{"formula": "alpha-quartz GeO2", "sg": "P3121", "case": "Y on Ge's site, in its lowest form at each charge", "xc": "DD-r²SCAN", "remark": "not checked against measurements", "minimum principal component of the elastic dipole tensor, charge state -1, Fermi level at the valence band maximum (positive for expansion) [eV]": 1.6, "middle principal elastic dipole moment at charge -1, Fermi level at VBM (sign convention: positive expands the crystal) [eV]": 5.7, "largest principal value of the elastic dipole tensor in charge state -1 with the Fermi level at the VBM (positive for lattice expansion) [eV]": 9.3}
{"formula": "3C-SiC", "sg": "F4̄3m", "case": "H–C complex (Hᵢ–C_Si), most stable geometry for each charge state", "xc": "HSE", "remark": "not checked against measurements", "minimum principal component of the elastic dipole tensor, charge state +1, Fermi level at the valence band maximum (positive for expansion) [eV]": -13.7, "middle principal elastic dipole moment at charge +1, Fermi level at VBM (sign convention: positive expands the crystal) [eV]": -13.7, "largest principal value of the elastic dipole tensor in charge state +1 with the Fermi level at the VBM (positive for lattice expansion) [eV]": 11.2}
{"formula": "β-Si3N4", "sg": "P63/m", "case": "vacancy of N next to a vacancy of Si, in its lowest form at each charge", "xc": "r²SCAN", "remark": "the supercell may bias an open shell's anisotropy; not checked against measurements", "P_min (q = 0), lowest principal value of the elastic dipole tensor Pij (P > 0 for expansion) [eV]": 5.0, "P2 (q = 0), elastic dipole tensor eigenvalue with P1 ≤ P2 ≤ P3 (positive for expansion) [eV]": 6.8, "largest eigenvalue of the defect force-dipole tensor at charge 0 (positive when the defect expands the lattice) [eV]": 14.8}
{"formula": "zinc-blende GaP", "sg": "F4̄3m", "case": "vacancy–O complex (V_Ga–O_P), most stable geometry for each charge state", "xc": "r²SCAN", "remark": "not checked against measurements", "P_min (q = 0), lowest principal value of the elastic dipole tensor Pij (P > 0 for expansion) [eV]": -16.5, "P2 (q = 0), elastic dipole tensor eigenvalue with P1 ≤ P2 ≤ P3 (positive for expansion) [eV]": -16.5, "largest eigenvalue of the defect force-dipole tensor at charge 0 (positive when the defect expands the lattice) [eV]": -1.2}
{"formula": "monoclinic HfO₂", "sg": "P2₁/c", "case": "Ni interstitial (Niᵢ), at the global minimum of its migration energy profile", "xc": "GGA-PBEsol", "remark": "not checked against measurements", "P_min (q = 0), lowest principal value of the elastic dipole tensor Pij (P > 0 for expansion) [eV]": 3.9, "P2 (q = 0), elastic dipole tensor eigenvalue with P1 ≤ P2 ≤ P3 (positive for expansion) [eV]": 5.4, "largest eigenvalue of the defect force-dipole tensor at charge 0 (positive when the defect expands the lattice) [eV]": 12.0}
{"formula": "β-Ga2O3", "sg": "C2/m", "case": "Y on Ga's site, in its lowest form at each charge", "xc": "r²SCAN", "remark": "not checked against measurements", "P_min (q = 0), lowest principal value of the elastic dipole tensor Pij (P > 0 for expansion) [eV]": 12.8, "P2 (q = 0), elastic dipole tensor eigenvalue with P1 ≤ P2 ≤ P3 (positive for expansion) [eV]": 13.8, "largest eigenvalue of the defect force-dipole tensor at charge 0 (positive when the defect expands the lattice) [eV]": 17.3}
{"formula": "bixbyite In2O3", "sg": "Ia-3", "case": "interstitial F, in its lowest form at each charge", "xc": "HSEsol", "remark": "the same atoms are lower as another defect; the supercell may bias an open shell's anisotropy; not checked against measurements", "minimum principal component of the elastic dipole tensor, charge state +1, Fermi level at the valence band maximum (positive for expansion) [eV]": 4.3, "middle principal elastic dipole moment at charge +1, Fermi level at VBM (sign convention: positive expands the crystal) [eV]": 10.1, "largest principal value of the elastic dipole tensor in charge state +1 with the Fermi level at the VBM (positive for lattice expansion) [eV]": 15.1}
{"formula": "theta-Al₂O₃", "case": "Li interstitial (Liᵢ), at the global minimum of its migration energy profile", "xc": "HSE", "remark": "not checked against measurements", "minimum principal component of the elastic dipole tensor, charge state +1, Fermi level at the valence band maximum (positive for expansion) [eV]": 0.3, "middle principal elastic dipole moment at charge +1, Fermi level at VBM (sign convention: positive expands the crystal) [eV]": 6.7, "largest principal value of the elastic dipole tensor in charge state +1 with the Fermi level at the VBM (positive for lattice expansion) [eV]": 13.2}
{"formula": "wurtzite ZnO", "sg": "P6₃mc", "case": "vacancy–Al complex (V_Zn–Al_Zn), at the global minimum of its migration energy profile", "xc": "r²SCAN", "remark": "a rival form or path lies close; not checked against measurements", "minimum principal component of the elastic dipole tensor, charge state -1, Fermi level at the valence band maximum (positive for expansion) [eV]": -4.6, "middle principal elastic dipole moment at charge -1, Fermi level at VBM (sign convention: positive expands the crystal) [eV]": -3.9, "largest principal value of the elastic dipole tensor in charge state -1 with the Fermi level at the VBM (positive for lattice expansion) [eV]": -2.6}
{"formula": "B20 CoSi", "sg": "P2₁3", "case": "S-for-Co substitution (S_Co)", "xc": "r²SCAN", "remark": "not checked against measurements", "lowest principal elastic dipole moment (positive sign: defect expands the lattice) [eV]": 11.9, "second-largest principal component of the elastic dipole tensor (positive if the defect expands the lattice) [eV]": 15.2, "largest eigenvalue of the defect force-dipole tensor (positive when the defect expands the lattice) [eV]": 17.7}
{"formula": "wurtzite GaN", "sg": "P63mc", "case": "Si on Ga's site next to interstitial H, in its lowest form at each charge", "xc": "r²SCAN", "remark": "the pair may not be bound; not checked against measurements", "minimum principal component of the elastic dipole tensor, charge state +2, Fermi level at the valence band maximum (positive for expansion) [eV]": 1.7, "middle principal elastic dipole moment at charge +2, Fermi level at VBM (sign convention: positive expands the crystal) [eV]": 4.2, "largest principal value of the elastic dipole tensor in charge state +2 with the Fermi level at the VBM (positive for lattice expansion) [eV]": 5.9}
{"formula": "wurtzite AlN", "case": "N–Ge complex (Nᵢ–Ge_Al), most stable geometry for each charge state", "xc": "r²SCAN", "remark": "not checked against measurements", "minimum principal component of the elastic dipole tensor, charge state -2, Fermi level at the valence band maximum (positive for expansion) [eV]": 11.7, "middle principal elastic dipole moment at charge -2, Fermi level at VBM (sign convention: positive expands the crystal) [eV]": 17.6, "largest principal value of the elastic dipole tensor in charge state -2 with the Fermi level at the VBM (positive for lattice expansion) [eV]": 28.3}
{"formula": "monoclinic ZrO₂", "sg": "P2₁/c", "case": "W-for-Zr substitution (W_Zr), most stable geometry for each charge state", "xc": "r²SCAN", "remark": "the supercell may bias an open shell's anisotropy; not checked against measurements", "P_min (q = 0), lowest principal value of the elastic dipole tensor Pij (P > 0 for expansion) [eV]": -5.9, "P2 (q = 0), elastic dipole tensor eigenvalue with P1 ≤ P2 ≤ P3 (positive for expansion) [eV]": -5.4, "largest eigenvalue of the defect force-dipole tensor at charge 0 (positive when the defect expands the lattice) [eV]": -2.3}
{"formula": "InGaZnO₄", "sg": "P2/m", "case": "Sn–Li complex (Sn_Ga–Li_Zn), ordered-cation model, ground-state structure for each q", "xc": "HSEsol", "remark": "the supercell may bias an open shell's anisotropy; not checked against measurements", "minimum principal component of the elastic dipole tensor, charge state +1, Fermi level at the valence band maximum (positive for expansion) [eV]": 7.5, "middle principal elastic dipole moment at charge +1, Fermi level at VBM (sign convention: positive expands the crystal) [eV]": 8.0, "largest principal value of the elastic dipole tensor in charge state +1 with the Fermi level at the VBM (positive for lattice expansion) [eV]": 10.9}
{"formula": "quartz (SiO₂)", "sg": "P3₂21", "case": "F–C complex (F_O–C_Si), most stable geometry for each charge state", "xc": "HSE", "remark": "not checked against measurements", "minimum principal component of the elastic dipole tensor, charge state +1, Fermi level at the valence band maximum (positive for expansion) [eV]": -7.9, "middle principal elastic dipole moment at charge +1, Fermi level at VBM (sign convention: positive expands the crystal) [eV]": -6.4, "largest principal value of the elastic dipole tensor in charge state +1 with the Fermi level at the VBM (positive for lattice expansion) [eV]": 1.8}
{"formula": "zinc-blende InP", "sg": "F4̄3m", "case": "H interstitial (Hᵢ), most stable geometry for each charge state", "xc": "DD-r²SCAN", "minimum principal component of the elastic dipole tensor, charge state -1, Fermi level at the valence band maximum (positive for expansion) [eV]": -0.7, "middle principal elastic dipole moment at charge -1, Fermi level at VBM (sign convention: positive expands the crystal) [eV]": 1.1, "largest principal value of the elastic dipole tensor in charge state -1 with the Fermi level at the VBM (positive for lattice expansion) [eV]": 1.1}
{"formula": "bromellite (BeO)", "case": "vacancy–Cu complex (V_Be–Cu_Be), at the global minimum of its migration energy profile", "xc": "HSE", "remark": "a rival form or path lies close; the supercell may bias an open shell's anisotropy; not checked against measurements", "minimum principal component of the elastic dipole tensor, charge state -2, Fermi level at the valence band maximum (positive for expansion) [eV]": 7.7, "middle principal elastic dipole moment at charge -2, Fermi level at VBM (sign convention: positive expands the crystal) [eV]": 23.4, "largest principal value of the elastic dipole tensor in charge state -2 with the Fermi level at the VBM (positive for lattice expansion) [eV]": 25.6}
{"formula": "bixbyite Y₂O₃", "case": "C interstitial (Cᵢ), at the global minimum of its migration energy profile", "xc": "r²SCAN", "remark": "a rival form or path lies close; not checked against measurements", "minimum principal component of the elastic dipole tensor, charge state +4, Fermi level at the valence band maximum (positive for expansion) [eV]": 12.6, "middle principal elastic dipole moment at charge +4, Fermi level at VBM (sign convention: positive expands the crystal) [eV]": 17.1, "largest principal value of the elastic dipole tensor in charge state +4 with the Fermi level at the VBM (positive for lattice expansion) [eV]": 19.6}
{"formula": "HfSiO4", "sg": "I41/amd", "case": "vacancy of Hf, in its lowest form at each charge", "xc": "DD-r²SCAN", "remark": "not checked against measurements", "minimum principal component of the elastic dipole tensor, charge state -2, Fermi level at the valence band maximum (positive for expansion) [eV]": 2.2, "middle principal elastic dipole moment at charge -2, Fermi level at VBM (sign convention: positive expands the crystal) [eV]": 14.9, "largest principal value of the elastic dipole tensor in charge state -2 with the Fermi level at the VBM (positive for lattice expansion) [eV]": 16.1}
{"formula": "cubic TiC", "case": "S-for-Ti substitution (S_Ti)", "xc": "r²SCAN", "remark": "not checked against measurements", "lowest principal elastic dipole moment (positive sign: defect expands the lattice) [eV]": 2.9, "second-largest principal component of the elastic dipole tensor (positive if the defect expands the lattice) [eV]": 2.9, "largest eigenvalue of the defect force-dipole tensor (positive when the defect expands the lattice) [eV]": 7.4}
{"formula": "diamond cubic Si", "sg": "Fd3̄m", "case": "O–C complex (Oᵢ–Cᵢ), most stable geometry for each charge state", "xc": "DD-r²SCAN", "minimum principal component of the elastic dipole tensor, charge state +1, Fermi level at the valence band maximum (positive for expansion) [eV]": -0.4, "middle principal elastic dipole moment at charge +1, Fermi level at VBM (sign convention: positive expands the crystal) [eV]": 7.8, "largest principal value of the elastic dipole tensor in charge state +1 with the Fermi level at the VBM (positive for lattice expansion) [eV]": 23.1}
{"formula": "C54 TiSi2", "sg": "Fddd", "case": "Si on Ti's site", "xc": "RPBE", "remark": "not checked against measurements", "lowest principal elastic dipole moment (positive sign: defect expands the lattice) [eV]": -3.8, "second-largest principal component of the elastic dipole tensor (positive if the defect expands the lattice) [eV]": 1.3, "largest eigenvalue of the defect force-dipole tensor (positive when the defect expands the lattice) [eV]": 7.1}
{"formula": "A-type La₂O₃", "case": "Al-for-La substitution (Al_La), most stable geometry for each charge state", "xc": "DD-r²SCAN", "remark": "not checked against measurements", "P_min (q = 0), lowest principal value of the elastic dipole tensor Pij (P > 0 for expansion) [eV]": -11.1, "P2 (q = 0), elastic dipole tensor eigenvalue with P1 ≤ P2 ≤ P3 (positive for expansion) [eV]": -11.1, "largest eigenvalue of the defect force-dipole tensor at charge 0 (positive when the defect expands the lattice) [eV]": 1.3}
{"formula": "Cu₂O", "sg": "Pn3̄m", "case": "In interstitial (Inᵢ), at the global minimum of its migration energy profile", "xc": "HSE", "remark": "a rival form or path lies close; not checked against measurements", "minimum principal component of the elastic dipole tensor, charge state +1, Fermi level at the valence band maximum (positive for expansion) [eV]": 16.7, "middle principal elastic dipole moment at charge +1, Fermi level at VBM (sign convention: positive expands the crystal) [eV]": 16.8, "largest principal value of the elastic dipole tensor in charge state +1 with the Fermi level at the VBM (positive for lattice expansion) [eV]": 21.4}
{"formula": "C", "sg": "Fd-3m", "case": "interstitial C next to interstitial C, in its lowest form at each charge", "xc": "r²SCAN", "minimum principal component of the elastic dipole tensor, charge state -1, Fermi level at the valence band maximum (positive for expansion) [eV]": 31.6, "middle principal elastic dipole moment at charge -1, Fermi level at VBM (sign convention: positive expands the crystal) [eV]": 58.2, "largest principal value of the elastic dipole tensor in charge state -1 with the Fermi level at the VBM (positive for lattice expansion) [eV]": 90.2}
{"formula": "cubic BN", "case": "N vacancy (V_N), most stable geometry for each charge state", "xc": "r²SCAN", "remark": "not checked against measurements", "minimum principal component of the elastic dipole tensor, charge state -1, Fermi level at the valence band maximum (positive for expansion) [eV]": -12.8, "middle principal elastic dipole moment at charge -1, Fermi level at VBM (sign convention: positive expands the crystal) [eV]": -12.8, "largest principal value of the elastic dipole tensor in charge state -1 with the Fermi level at the VBM (positive for lattice expansion) [eV]": 19.2}
{"formula": "fcc Cu", "case": "Mn–vacancy pair (V_Cu–Mn_Cu), at the global minimum of its migration energy profile", "xc": "RPBE", "remark": "a rival form or path lies close; the same calculation in PBEsol missed its lab check", "lowest principal elastic dipole moment (positive sign: defect expands the lattice) [eV]": -1.7, "second-largest principal component of the elastic dipole tensor (positive if the defect expands the lattice) [eV]": -0.7, "largest eigenvalue of the defect force-dipole tensor (positive when the defect expands the lattice) [eV]": -0.2}
{"formula": "rhombohedral perovskite LaAlO₃", "case": "O vacancy (V_O), most stable geometry for each charge state", "xc": "DD-r²SCAN", "remark": "rough, as the host's stress is far from linear; not checked against measurements", "minimum principal component of the elastic dipole tensor, charge state +2, Fermi level at the valence band maximum (positive for expansion) [eV]": -1.2, "middle principal elastic dipole moment at charge +2, Fermi level at VBM (sign convention: positive expands the crystal) [eV]": -0.2, "largest principal value of the elastic dipole tensor in charge state +2 with the Fermi level at the VBM (positive for lattice expansion) [eV]": 2.0}